Crystal & System & Method & Result \\
\hline
gas-phase ligand-exchange reaction MoCl₅ + Al(C₂H₅)₃ → Mo(C₂H₅)Cl₄ + Al(C₂H₅)₂Cl & - & ωB97X-D3(BJ) & length of the reacting Mo–Cl bond in the first reactant 2.28 angstrom; Mayer bond order of the reacting Mo-Cl bond in the first reactant 1.13; net charge on the Mo atom in reactant 1 by Hirshfeld partitioning 0.65 e; internuclear distance of the reacting Al–C bond in the second reactant 1.96 angstrom; Mayer's bond order for the reacting aluminum-carbon bond in the second-listed reactant 1.03; q_Hirshfeld(Al) in reactant 2 0.57 e \\
gas-phase protonolysis TS for MoH₃Cl + H₂ → MoH₄ + HCl & triplet channel & ωB97X-D3(BJ) & Mo···Cl separation in the bond undergoing cleavage 2.68 angstrom; Mayer bond order of the scissile molybdenum–chlorine bond 0.28; breaking-bond distance r(H–H) 2.17 angstrom; Mayer bond index of the cleaving H–H bond 0.02; length of the developing molybdenum–hydrogen bond 1.70 angstrom; Mayer bond index for the forming Mo-H bond 0.93 \\
gas-phase ligand-exchange reaction MoBr₄ + SiCl₄ → MoBr₃Cl + SiBrCl₃ & - & ωB97X-D3(BJ) & length of the newly formed Mo–Cl bond in the first product 2.22 angstrom; MBO(Mo–Cl) for the new bond in the first product 1.13; q_Mo (Hirshfeld, product 1) 0.52 e; length of the newly formed Si–Br bond in the second product 2.18 angstrom; Mayer bond order (MBO) of the newly formed Si–Br bond in the second product 1.25; q(Si) (Hirshfeld, second product) 0.32 e \\
the transition state of the gas-phase protolysis MoCl3I2 + HI → MoCl2I3 + HCl & doublet path & ωB97X-D3(BJ) & Mo···Cl separation in the bond undergoing cleavage 2.50 angstrom; Mayer bond order of the scissile molybdenum–chlorine bond 0.71; H···I separation in the bond undergoing cleavage 1.78 angstrom; Mayer bond order of the scissile hydrogen–iodine bond 0.61; length of the developing molybdenum–iodine bond 2.91 angstrom; Mayer bond index for the forming Mo-I bond 0.62 \\
gas-phase ligand-exchange reaction MoO₂Cl₂ + Ga(CH₃)₃ → MoO₂(CH₃)Cl + Ga(CH₃)₂Cl & - & ωB97X-D3(BJ) & length of the reacting Mo–Cl bond in the first reactant 2.24 angstrom; Mayer bond order of the reacting Mo-Cl bond in the first reactant 1.00; net charge on the Mo atom in reactant 1 by Hirshfeld partitioning 0.89 e; internuclear distance of the reacting Ga–C bond in the second reactant 1.97 angstrom; Mayer's bond order for the reacting gallium-carbon bond in the second-listed reactant 1.03; q_Hirshfeld(Ga) in reactant 2 0.52 e \\
gas-phase ligand-exchange reaction MoO₂I₂ + SiCl₄ → MoO₂ClI + SiCl₃I & - & ωB97X-D3(BJ) & length of the newly formed Mo–Cl bond in the first product 2.24 angstrom; MBO(Mo–Cl) for the new bond in the first product 1.00; q_Mo (Hirshfeld, product 1) 0.82 e; length of the newly formed Si–I bond in the second product 2.39 angstrom; Mayer bond order (MBO) of the newly formed Si–I bond in the second product 1.24; q(Si) (Hirshfeld, second product) 0.29 e \\